compound  space group  system  theory  remark  result
pseudomorphic Al0.25Ga0.75N layer on a GaN(0001) substrate  -  Ga atom (bonded to 3 N at 1.93 to 1.94 Å; 2.0 Å from the defect's centre; 6.2 Å into the GaN from the interface at the Ga face (0001) of GaN) at an N vacancy (charge +1; 6.2 Å into the GaN from the interface at the N face (000-1) of GaN) in a stack  r2SCAN ΔSCF on HSE06 geometries  atoms' shifts narrowly missed their lab check; one small model of the interface; the alloy is an ordered stand-in  Ga 2p core-level shift (CLS) referenced to the same atom in the defect-free cell 0.53 eV
amorphous In-Ga mixed oxide with a molar In-to-Ga ratio of 2:1  -  Ga atom (neighbours O at 1.87, 1.91, 1.92, 1.92 and 2.17 Å; nearest metal Ga at 2.94 Å; 3.84 Å from the defect) at interstitial H (charge +1; as a hydroxyl; nearest metals In at 2.3 Å, In at 2.6 Å, In at 2.7 Å, In at 2.7 Å and Ga at 3.0 Å)  HSE06 ΔSCF on r2SCAN geometries  not checked against measurements; a learned potential made the glass; without the cell's charged background, about 0.2 eV higher per unit of positive charge  Ga 2p chemical shift in binding energy, referenced to the average of all Ga sites in the defect-free film 0.05 eV
amorphous Ga-Zn oxide (Ga:Zn = 5:1)  -  Ga atom (with a share of the trapped electrons; neighbours O at 1.85, 1.97 and 2.01 Å; nearest metal Ga at 2.51 Å; 1.44 Å from the defect) at an O vacancy (charge 0; the missing O was bonded to 3 Ga; nearest metals Ga at 1.3 Å, Ga at 1.4 Å, Ga at 3.0 Å, Ga at 3.2 Å and Ga at 3.5 Å)  r2SCAN ΔSCF  not checked against measurements; a learned potential made the glass; includes a lasting rearrangement of the glass  Ga 2p chemical shift in binding energy, referenced to the average of all Ga sites in the defect-free film -0.07 eV
amorphous In-Ga mixed oxide with a molar In-to-Ga ratio of 1:5  -  Ga atom (neighbours O at 1.86, 1.91, 1.93 and 1.98 Å; H at 1.80 Å; nearest metal Ga at 2.74 Å; 1.8 Å from the defect) at an O vacancy holding two H (charge +2; as one H on metal and a hydroxyl; the missing O was bonded to 1 In and 2 Ga; nearest metals Ga at 1.8 Å, Ga at 1.9 Å, In at 2.3 Å, Ga at 3.1 Å and Ga at 3.3 Å)  LAK ΔSCF on r2SCAN geometries  not checked against measurements; a learned potential made the glass; without the cell's charged background, about 0.2 eV higher per unit of positive charge  Ga 2p chemical shift in binding energy, referenced to the average of all Ga sites in the defect-free film 0.35 eV
amorphous Al2O3 on amorphous InGaZnO4  -  Ga atom (bonded to 4 O at 1.79 to 1.88 Å; 3.1 Å from the defect's centre; 0.3 Å into the amorphous InGaZnO4 from the interface) at an O vacancy with added H (charge +3; 2.1 Å into the amorphous InGaZnO4 from the interface) in a stack  HSE06 ΔSCF  atoms' shifts narrowly missed their lab check; one small model of the interface; includes a wider rearrangement of the stack; an unsure alignment; atoms move off their sites; the passivant doesn't stay bonded at the defect  Ga 2p core-level shift (CLS) referenced to the same atom in the defect-free cell 0.65 eV
amorphous Ga2O3  -  Ga atom (neighbours O at 1.79, 1.83, 1.86 and 1.94 Å; nearest metal Ga at 2.89 Å; 1.94 Å from the defect) at an O vacancy (charge +2; the missing O was bonded to 3 Ga; nearest metals Ga at 1.9 Å, Ga at 2.1 Å, Ga at 2.4 Å, Ga at 3.5 Å and Ga at 3.5 Å)  LAK ΔSCF on r2SCAN geometries  not checked against measurements; a learned potential made the glass; without the cell's charged background, about 0.2 eV higher per unit of positive charge  Ga 2p chemical shift in binding energy, referenced to the average of all Ga sites in the defect-free film -0.02 eV
zinc-blende GaAs  F-43m  As–Sn defect pair (As_Ga–Sn_Ga), charge +1, atom: Ga with 4 As at 2.44 to 2.47 Å, 4.0 Å from the defect  HSE06 ΔSCF on r2SCAN geometries  such values missed their lab check, which had only other elements; one k-point can split like atoms by about 0.3 eV  Ga 2p binding energy shift with respect to the pristine bulk 0.32 eV
4H-SiC  -  C–Ga defect pair (C_Si–Ga_Si), 4H polytype, charge -1, on the Si site with 4 C at 1.89 to 1.90 Å and the Si site with 4 C at 1.88 to 1.89 Å, atom: Ga with 4 C at 1.98 to 2.03 Å, part of the defect  HSE06 ΔSCF on r2SCAN geometries  such values missed their lab check, which had only other elements  ΔE_B(Ga 2p) relative to Ga_Si (q = -1) -0.03 eV
melt-quenched amorphous InGaZnO4 (quench rate 3 K/ps)  -  Ga atom (neighbours O at 1.80, 1.83 and 1.83 Å; H at 1.70 Å; nearest metal Zn at 3.16 Å; 1.7 Å from the defect) at an O vacancy holding one H (charge +1; as H on metal; the missing O was bonded to 1 In, 1 Ga and 1 Zn; nearest metals Ga at 1.9 Å, Zn at 1.9 Å, In at 2.2 Å, Ga at 3.5 Å and Ga at 3.5 Å)  LAK ΔSCF on r2SCAN geometries  not checked against measurements; a learned potential made the glass; without the cell's charged background, about 0.2 eV higher per unit of positive charge  Ga 2p chemical shift in binding energy, referenced to the average of all Ga sites in the defect-free film 0.61 eV
a-InGaZnO (In:Ga:Zn = 1:3:6)  -  Ga atom (neighbours O at 1.82, 1.84, 1.85 and 1.88 Å; nearest metal Zn at 2.84 Å; 3.35 Å from the defect) at an O vacancy (charge +2; the missing O was bonded to 1 Ga and 3 Zn; nearest metals Zn at 2.2 Å, Ga at 2.3 Å, Zn at 2.5 Å, Zn at 2.6 Å and Ga at 3.1 Å)  HSE06 ΔSCF on r2SCAN geometries  not checked against measurements; a learned potential made the glass; includes a lasting rearrangement of the glass; without the cell's charged background, about 0.2 eV higher per unit of positive charge  Ga 2p chemical shift in binding energy, referenced to the average of all Ga sites in the defect-free film -0.12 eV
amorphous In-Ga mixed oxide with a molar In-to-Ga ratio of 3:1  -  Ga atom (neighbours O at 1.84, 1.87, 1.91, 2.01 and 2.10 Å; nearest metal In at 3.04 Å; 2.38 Å from the defect) at an O vacancy (charge +2; the missing O was bonded to 3 In and 1 Ga; nearest metals In at 2.1 Å, Ga at 2.4 Å, In at 2.5 Å, In at 2.7 Å and Ga at 3.3 Å)  r2SCAN ΔSCF  not checked against measurements; a learned potential made the glass; without the cell's charged background, about 0.2 eV higher per unit of positive charge  Ga 2p chemical shift in binding energy, referenced to the average of all Ga sites in the defect-free film 0.15 eV
SiO2-covered GaN(1-100)  -  Ga atom (bonded to 3 N at 2.00 to 2.01 Å; 0.0 Å from the defect's centre; 0.7 Å into the GaN from the interface) at a Ga dangling bond (backed by three N) (charge 0; spin moment 1 μB; 0.7 Å into the GaN from the interface) in a stack  r2SCAN ΔSCF on HSE06 geometries  atoms' shifts narrowly missed their lab check; one small model of the interface; the mean of any spin-split line  Ga 2p BE shift (reference: mean line position inside defect-free GaN) -0.20 eV
Al2O3-covered GaN(0001)  -  Ga atom (bonded to 3 N at 1.91 to 1.93 Å and 1 F at 1.91 Å; bonded to the added F; 1.1 Å into the GaN from the interface at the Ga face (0001) of GaN) at an O vacancy with added 2 F (charge 0; 0.7 Å into the amorphous Al2O3 from the interface at the Ga face (0001) of GaN) in a stack  r2SCAN ΔSCF on HSE06 geometries  atoms' shifts narrowly missed their lab check; one small model of the interface; the glass has partly ordered  Ga 2p core-level shift (CLS) referenced to the same atom in the defect-free cell 0.49 eV
a-InGaZnO (In:Ga:Zn = 1:4:1)  -  Ga atom (with a share of the trapped electrons; neighbours O at 1.87, 1.89 and 2.09 Å; nearest metal Zn at 2.47 Å; 1.49 Å from the defect) at an O vacancy (charge 0; the missing O was bonded to 1 In, 2 Ga and 1 Zn; nearest metals Ga at 1.5 Å, Zn at 1.7 Å, Ga at 2.3 Å, In at 2.3 Å and Ga at 3.5 Å)  r2SCAN ΔSCF  not checked against measurements; a learned potential made the glass  Ga 2p chemical shift in binding energy, referenced to the average of all Ga sites in the defect-free film -0.67 eV
a-InGaZnO (In:Ga:Zn = 3:2:1)  -  Ga atom (neighbours O at 1.84, 1.90, 1.93 and 1.95 Å; H at 1.69 Å; nearest metal Zn at 2.93 Å; 1.69 Å from the defect) at an O vacancy with one H 6.8 Å away (charge +1; as H on metal; the missing O was bonded to 2 In, 1 Ga and 1 Zn; the metals nearest to the vacant site are Zn at 1.9 Å, In at 1.9 Å, Ga at 2.3 Å, In at 2.5 Å and In at 3.4 Å)  r2SCAN ΔSCF  not checked against measurements; a learned potential made the glass; includes a lasting rearrangement of the glass; without the cell's charged background, about 0.2 eV higher per unit of positive charge  Ga 2p chemical shift in binding energy, referenced to the average of all Ga sites in the defect-free film -0.45 eV
amorphous Al2O3 on amorphous In3GaZn2O8  -  Ga atom (bonded to 5 O at 1.84 to 2.11 Å; 3.0 Å from the defect's centre; at the interface) at an O vacancy with added N (charge +3; spin moment 2 μB; 1.1 Å into the amorphous In3GaZn2O8 from the interface) in a stack  r2SCAN ΔSCF on HSE06 geometries  atoms' shifts narrowly missed their lab check; one small model of the interface; the mean of any spin-split line; includes a wider rearrangement of the stack; atoms move off their sites  Ga 2p core-electron binding energy shift (ΔCEBE), zeroed at the interior average of the amorphous In3GaZn2O8 film without the defect 1.16 eV
amorphous In-Ga oxide (In:Ga = 1:1)  -  Ga atom (with a share of the trapped electrons; neighbours O at 1.88, 1.95 and 1.99 Å; nearest metal Ga at 2.55 Å; 1.69 Å from the defect) at an O vacancy (charge 0; the missing O was bonded to 1 In and 2 Ga; nearest metals Ga at 1.5 Å, Ga at 1.7 Å, In at 2.3 Å, In at 3.5 Å and In at 3.6 Å)  HSE06 ΔSCF on r2SCAN geometries  not checked against measurements; a learned potential made the glass  Ga 2p chemical shift in binding energy, referenced to the average of all Ga sites in the defect-free film -0.50 eV
hexagonal GaN  -  In–H defect pair (In_Ga–H_i), charge +1, atom: Ga with 4 N at 1.91 to 2.04 Å, 2.1 Å from the defect  r2SCAN ΔSCF  such values missed their lab check, which had only other elements  Ga 2p binding energy shift with respect to the pristine bulk 0.75 eV; initial-state term of ΔE_B(Ga 2p) (defective minus perfect crystal) 0.77 eV; final-state relaxation contribution to the Ga 2p BE shift from the perfect-lattice value -0.02 eV
amorphous In-Ga-Zn oxide (In:Ga:Zn = 2:3:1)  -  Ga atom (neighbours O at 1.88, 1.92, 1.94 and 2.00 Å; H at 1.61 Å; nearest metal Ga at 2.99 Å; 1.61 Å from the defect) at an O vacancy holding one H (charge -1; as H on metal; the missing O was bonded to 1 In, 2 Ga and 1 Zn; nearest metals In at 1.6 Å, Ga at 2.0 Å, Ga at 2.1 Å, Zn at 2.7 Å and Ga at 3.5 Å)  r2SCAN ΔSCF  not checked against measurements; a learned potential made the glass; it may ionize in a larger cell; metals trap two of the electrons, and in HSE06 such forms are almost never as stable as charge +1; without the cell's charged background, about 0.2 eV higher per unit of positive charge  Ga 2p chemical shift in binding energy, referenced to the average of all Ga sites in the defect-free film -0.32 eV
Si3N4/Al0.25Ga0.75N (polar faces)  -  Ga atom (bonded to 4 N at 1.94 to 1.96 Å; 4.3 Å from the defect's centre; 5.9 Å into the Al0.25Ga0.75N from the interface at the metal face (0001) of Al0.25Ga0.75N) at interstitial H (charge +1; 3.9 Å into the Al0.25Ga0.75N from the interface at the metal face (0001) of Al0.25Ga0.75N) in a stack  PBEsol ΔSCF on HSE06 geometries  atoms' shifts narrowly missed their lab check; one small model of the interface  Ga 2p core-level shift (CLS) referenced to the same atom in the defect-free cell 0.25 eV; initial-state term of ΔE_B(Ga 2p) relative to the same atom in the defect-free model 0.25 eV; final-state relaxation contribution to the Ga 2p BE shift vs. the same atom with no defect 0.00 eV
HfO2 on GaN(0001)  -  Ga atom (bonded to 4 N at 1.93 to 2.01 Å; 2.0 Å from the defect's centre; 1.5 Å into the GaN from the interface at the N face (000-1) of GaN) at an N dangling bond (backed by three Ga) (charge +1; 0.9 Å into the GaN from the interface at the N face (000-1) of GaN) in a stack  r2SCAN ΔSCF on HSE06 geometries  atoms' shifts narrowly missed their lab check; one small model of the interface; the defect has rebonded away from its first site  Ga 2p core-level shift (CLS) referenced to the same atom in the defect-free cell 0.18 eV
amorphous In-Ga oxide (In:Ga = 1:2)  -  Ga atom (neighbours O at 1.86, 1.91, 2.10 and 2.22 Å; H at 1.55 Å; nearest metal Ga at 2.90 Å; 1.55 Å from the defect) at an O vacancy holding two H (charge +2; as one H on metal and a hydroxyl; the missing O was bonded to 2 In and 1 Ga; nearest metals Ga at 1.9 Å, In at 2.7 Å, Ga at 3.0 Å, Ga at 3.2 Å and In at 3.4 Å)  HSE06 ΔSCF on r2SCAN geometries  not checked against measurements; a learned potential made the glass; without the cell's charged background, about 0.2 eV higher per unit of positive charge  Ga 2p chemical shift in binding energy, referenced to the average of all Ga sites in the defect-free film 0.12 eV
amorphous Ga-Zn mixed oxide with a molar Ga-to-Zn ratio of 1:2  -  Ga atom (neighbours O at 1.87, 1.89 and 1.91 Å; H at 1.52 Å; nearest metal Zn at 2.87 Å; 1.52 Å from the defect) at interstitial H (charge -1; as H on metal; nearest metals Ga at 1.5 Å, Ga at 2.6 Å, Zn at 2.9 Å, Zn at 3.0 Å and Ga at 3.1 Å)  LAK ΔSCF on r2SCAN geometries  not checked against measurements; a learned potential made the glass; usually not the lowest form at this charge; includes a lasting rearrangement of the glass; without the cell's charged background, about 0.2 eV higher per unit of positive charge  Ga 2p chemical shift in binding energy, referenced to the average of all Ga sites in the defect-free film -0.13 eV
a-InGaZnO (In:Ga:Zn = 2:1:2)  -  Ga atom (with a share of the trapped electrons; neighbours O at 1.94, 1.96 and 1.97 Å; nearest metal Zn at 2.61 Å; 1.34 Å from the defect) at an O vacancy (charge 0; the missing O was bonded to 2 Ga and 1 Zn; nearest metals Ga at 1.3 Å, Zn at 1.9 Å, Ga at 2.7 Å, Zn at 2.8 Å and In at 3.4 Å)  HSE06 ΔSCF on r2SCAN geometries  not checked against measurements; a learned potential made the glass; includes a lasting rearrangement of the glass  Ga 2p chemical shift in binding energy, referenced to the average of all Ga sites in the defect-free film -0.46 eV